{"compound": "monoclinic HfO2", "system": "C-on-O substitution, at the O site with 3 Hf neighbors (average distance 2.08 Å), spin moment 0 μB in the +2 charge state and 1 μB in the +1 charge state, with the +2 charge state in a metastable structure", "method": "HSE06 + one-dimensional multiphonon theory", "remark": "one charge is never the lowest (negative U); the spin is unsure; a lower electronic state was found; the host also self-traps holes; such values missed their lab check badly, and real capture can be far faster", "direct multiphonon capture cross-section at 300 K (hole capture at charge +1) [cm²]": 8.2e-23, "direct multiphonon capture cross-section at 150 K (hole capture at charge +1) [cm²]": 1.1e-24, "direct multiphonon capture cross-section at 450 K (hole capture at charge +1) [cm²]": 1.7e-21, "direct multiphonon capture coefficient at 300 K (hole capture at charge +1) [cm³/s]": 5.4e-16, "activation energy of the capture cross-section near 300 K (hole capture at charge +1) [eV]": 0.19}
{"compound": "GaN", "system": "pair made of a Li-on-Ga substitution and a vacancy on the N sublattice, net spin moment: 0 μB for charge +1, 1 μB for charge 0", "method": "HISS + one-dimensional multiphonon theory with HSE06 coupling", "remark": "one charge is never the lowest (negative U); such values missed their lab check badly, and real capture can be far faster", "direct multiphonon capture cross-section at 300 K (hole capture at charge 0) [cm²]": 1.6e-17}
{"compound": "4H-SiC", "space_group": "P63mc", "system": "Ti-on-Si substitution, k configuration on the Si sublattice, M(q = 0) = 0 μ_B, M(q = -1) = 1 μ_B", "method": "DD-r2SCAN + one-dimensional multiphonon theory with HSE06 coupling", "remark": "such values missed their lab check badly, and real capture can be far faster", "direct multiphonon capture cross-section at 300 K (electron capture at charge 0) [cm²]": 1e-16}
{"compound": "β-Si3N4", "system": "pair made of a C-on-Si substitution and a H interstitial defect, net spin moment: 0 μB for charge -1, 1 μB for charge -2", "method": "HISS + one-dimensional multiphonon theory with HSE06 coupling", "remark": "it has rearranged away from the named sites; one charge is never the lowest (negative U); one vibration describes it poorly; from an extrapolated curve; such values missed their lab check badly, and real capture can be far faster", "direct multiphonon capture cross-section at 300 K (electron capture at charge -1) [cm²]": 4.5e-23}
{"compound": "InGaZnO4", "space_group": "P2/m", "system": "interstitial Ga, with its cations ordered, net spin 0 μB at charge +3 and 1 μB at charge +2, in a metastable form at charge +3", "method": "HSE06 + one-dimensional multiphonon theory", "remark": "the same atoms are lower as another defect; one charge is never the lowest (negative U); from an extrapolated curve; near or past the s-wave limit, so it only shows fast capture; such values missed their lab check badly, and real capture can be far faster", "direct multiphonon capture cross-section at 300 K (electron capture at charge +3) [cm²]": 4.8e-12, "direct multiphonon capture cross-section at 150 K (electron capture at charge +3) [cm²]": 7.4e-12, "direct multiphonon capture cross-section at 450 K (electron capture at charge +3) [cm²]": 3.7e-12, "direct multiphonon capture coefficient at 300 K (electron capture at charge +3) [cm³/s]": 0.00011, "activation energy of the capture cross-section near 300 K (electron capture at charge +3) [eV]": -0.02}
{"compound": "α-quartz SiO2", "system": "Re-on-Si substitution, net spin moment: 2 μB for charge +1, 1 μB for charge 0", "method": "r2SCAN + one-dimensional multiphonon theory with HSE06 coupling", "remark": "such values missed their lab check badly, and real capture can be far faster", "direct multiphonon capture cross-section at 300 K (hole capture at charge 0) [cm²]": 2.8e-22}
{"compound": "Si", "system": "pair made of Au on a lattice site and Te on a lattice site, net spin moment: 1 μB for charge 0, 0 μB for charge -1", "method": "HSE06 + one-dimensional multiphonon theory", "remark": "the carrier changes its orbital on the way; such values missed their lab check badly, and real capture can be far faster", "direct multiphonon capture cross-section at 300 K (electron capture at charge 0) [cm²]": 1.4e-15, "direct multiphonon capture cross-section at 150 K (electron capture at charge 0) [cm²]": 1.6e-15, "direct multiphonon capture cross-section at 450 K (electron capture at charge 0) [cm²]": 1.2e-15, "direct multiphonon capture coefficient at 300 K (electron capture at charge 0) [cm³/s]": 3e-08, "activation energy of the capture cross-section near 300 K (electron capture at charge 0) [eV]": -0.01}
{"compound": "zinc-blende GaAs", "space_group": "F-43m", "system": "vacancy of As, net spin 0 μB at charge +1 and 1 μB at charge 0", "method": "r2SCAN + one-dimensional multiphonon theory with HSE06 coupling", "remark": "one charge is never the lowest (negative U); the carrier changes its orbital on the way; such values missed their lab check badly, and real capture can be far faster", "direct multiphonon capture cross-section at 300 K (hole capture at charge 0) [cm²]": 1.9e-16}